Simulation summary

At the PBEsol ΔSCF on HSE06 geometries level, an O atom (bonded to 2 Si at 1.63 to 1.64 Å with an angle of 126°; 2.7 Å from the defect's centre; 1.1 Å into the amorphous SiO2 from the interface) at an O vacancy with added N (charge -1; 1.7 Å into the amorphous SiO2 from the interface) in a stack of a-SiO2/a-InGaZnO4 stack (model 2) (remark: atoms' shifts narrowly missed their lab check; one small model of the interface) shows a core-level O 1s binding-energy shift (relative to the same atom without the defect) of -0.55 eV, an initial-state part of the O 1s shift (relative to the same atom without the defect) of -0.56 eV and a final-state (screening) part of the O 1s shift (relative to the same atom without the defect) of 0.01 eV.
According to r2SCAN ΔSCF on HSE06 geometries, an O atom (bonded to 3 Al at 1.79 to 1.96 Å; 4.6 Å into the amorphous Al2O3 from the interface) in a stack of HfO2 (orthorhombic, (100) orientation) on Al2O3 (amorphous) (remark: atoms' shifts narrowly missed their lab check; one small model of the interface) has a core-level O 1s binding-energy shift (relative to the mean line inside the amorphous Al2O3) of -0.14 eV.
At the HSE06 ΔSCF on r2SCAN geometries level, a Ti substitutional on Hf next to a Mg substitutional on Hf (Ti_Hf–Mg_Hf) in m-HfO2 (charge 0, atom: O with 1 O at 1.49 Å, 1 Mg at 2.05 Å and 1 Hf at 2.19 Å, 2.0 Å from the defect) (remark: such values missed their lab check) shows a core-level O 1s binding-energy shift (relative to the same site in the perfect crystal) of 2.25 eV and a core-level O 1s binding-energy shift (relative to the mean over O's sites in the perfect crystal) of 1.99 eV.
At the r2SCAN ΔSCF level, a Ti substitutional on In next to a Ga substitutional on In (Ti_In–Ga_In) in bixbyite In2O3 (Ia-3) (charge +1, on the In site with 6 O at 2.13 to 2.23 Å, atom: O with 1 Ti at 1.86 Å and 2 In at 2.21 to 2.26 Å, 1.9 Å from the defect) (remark: such values missed their lab check) shows a core-level O 1s binding-energy shift (relative to the perfect crystal) of 0.12 eV, an initial-state part of the O 1s shift (relative to the perfect crystal) of 0.28 eV and a final-state (screening) part of the O 1s shift (relative to the perfect crystal) of -0.16 eV.
At the r2SCAN ΔSCF level, an O substitutional on N next to an Al substitutional on B (O_N–Al_B) in hexagonal BN (at the measured lattice, charge -1, atom: O with 2 B at 1.43 Å and 1 Al at 1.91 Å, part of the defect) (remark: such values missed their lab check) shows a core-level O 1s binding-energy shift (relative to O on N's site at charge +1) of -3.63 eV, an initial-state part of the O 1s shift (relative to O on N's site at charge +1) of -3.55 eV and a final-state (screening) part of the O 1s shift (relative to O on N's site at charge +1) of -0.08 eV.
According to HSE06 ΔSCF on r2SCAN geometries, an O atom (neighbours Ga at 2.07 Å (which has 6 O), In at 2.11 Å (6 O), In at 2.14 Å (6 O), In at 2.42 Å (7 O); 3.67 Å from the defect) at an O vacancy (charge +2; the missing O was bonded to 2 In and 2 Ga; nearest metals In at 1.8 Å, Ga at 2.1 Å, In at 2.2 Å, Ga at 2.6 Å and Ga at 3.4 Å) in amorphous In-Ga oxide (In:Ga = 2:1) (remark: not checked against measurements; a learned potential made the glass; includes a lasting rearrangement of the glass; without the cell's charged background, about 0.2 eV higher per unit of positive charge) has a core-level O 1s binding-energy shift (relative to its element's mean in the defect-free film) of -1.03 eV.
According to PBEsol ΔSCF on r2SCAN geometries, F on O's site next to a vacancy of O in HfSiO4 (I41/amd) (charge -1, atom: O with 1 Si at 1.75 Å and 2 Hf at 2.10 to 2.21 Å, 4.8 Å from the defect) (remark: such values missed their lab check) has a core-level O 1s binding-energy shift (relative to the perfect crystal) of -1.06 eV.
According to r2SCAN ΔSCF, an O atom (neighbours Ga at 1.91 Å (which has 4 O), Zn at 1.94 Å (4 O), Zn at 1.99 Å (3 O), Zn at 2.04 Å (4 O); 2.54 Å from the defect) at interstitial H (charge -1; as H on metal; nearest metals Zn at 1.7 Å, Zn at 1.7 Å, Zn at 2.6 Å, Ga at 2.7 Å and Zn at 2.7 Å) in amorphous ternary oxide containing gallium and zinc in a mole ratio of 1 to 2 (remark: not checked against measurements; a learned potential made the glass; usually not the lowest form at this charge; without the cell's charged background, about 0.2 eV higher per unit of positive charge) has a core-level O 1s binding-energy shift (relative to its element's mean in the defect-free film) of -0.17 eV.
According to PBEsol ΔSCF on r2SCAN geometries, an O atom (bonded to 3 Ti at 1.99 to 2.36 Å and 1 Hf at 2.10 Å; 2.2 Å from the defect's centre; 1.2 Å outside the electrode's outer plane that the polarization points towards) at interstitial F (2.4 Å into the orthorhombic Hf0.5Zr0.5O2 from the electrode's outer plane that the polarization points towards) in a stack of orthorhombic Hf0.5Zr0.5O2 sandwiched between two TiN(111) electrodes with 5.6 extra O/nm² (remark: atoms' shifts narrowly missed their lab check; one small model of the interface; the oxide has a head-to-head domain wall; the shift's zero is unsure by a few tenths of an eV) has a core-level O 1s binding-energy shift (relative to the mean line 3 to 5.5 Å from the metal in the orthorhombic Hf0.5Zr0.5O2 without the defect) of -0.51 eV, an initial-state part of the O 1s shift (relative to the mean line 3 to 5.5 Å from the metal in the orthorhombic Hf0.5Zr0.5O2 without the defect) of -0.03 eV and a final-state (screening) part of the O 1s shift (relative to the mean line 3 to 5.5 Å from the metal in the orthorhombic Hf0.5Zr0.5O2 without the defect) of -0.48 eV.
According to PBEsol ΔSCF on HSE06 geometries, an O atom (bonded to 2 Si at 1.63 to 1.64 Å with an angle of 142°; 3.8 Å from the defect's centre; 2.0 Å into the amorphous SiO2 from the SiO2/HfO2 interface nearest the channel's lower face) at a Si dangling bond (backed by two Si and one O) with added OH (charge 0; 0.7 Å into the amorphous SiO2 from the Si/SiO2 interface at the channel's lower face) in a stack of La-doped HfO2/SiO2 bilayer on the Si(001) substrate (remark: atoms' shifts narrowly missed their lab check; one small model of the interface) has a core-level O 1s binding-energy shift (relative to the mean line inside the amorphous SiO2 on the channel's upper face without the defect) of 0.02 eV, an initial-state part of the O 1s shift (relative to the mean line inside the amorphous SiO2 on the channel's upper face without the defect) of 0.04 eV and a final-state (screening) part of the O 1s shift (relative to the mean line inside the amorphous SiO2 on the channel's upper face without the defect) of -0.02 eV.
According to PBEsol ΔSCF on r2SCAN+rVV10 geometries, an O atom (bonded to H and C, and to Al of the surface) of intact adsorbed HCOOH on bare Al(111) (coverage 0.91 per nm²) (remark: not checked against measurements) has a core-level O 1s binding-energy shift (relative to O bonded to H and C in gaseous HCOOH, after adding the adsorbate-free surface's work function) of -3.30 eV.
At the HSE06 ΔSCF level, an O atom (bonded to 2 Hf at 2.03 to 2.04 Å and 1 Zn at 2.07 Å; 2.4 Å from the defect's centre; 1.5 Å into the amorphous HfO2 from the interface) at an O vacancy with added NH (charge 0; 0.1 Å into the amorphous In3GaZn2O8 from the interface) in a stack of amorphous HfO2 on an amorphous In3GaZn2O8 substrate (remark: atoms' shifts narrowly missed their lab check; one small model of the interface; a lower structure may be missing) shows a core-level O 1s binding-energy shift (relative to the mean line inside the amorphous HfO2 without the defect) of -0.85 eV.